NbTaLi2O6 (No. 146), biaxial ε∥ = -2.25%, (11-20) plane
functional: DFT (PBEsol)
average electron effective mass: 0.98 mₑ

MgNa2Si2O6 (No. 148)
functional: PBE+D4
average electron effective mass: 0.43 mₑ

GaIn2P3 (No. 156), ε_[0001] = +1.5%, uniaxial
functional: DFT (PBEsol)
average electron effective mass: 0.06 mₑ

ordered Hf0.5Zr0.5Se2 (No. 11)
functional: optB88-vdW
average electron effective mass: 0.35 mₑ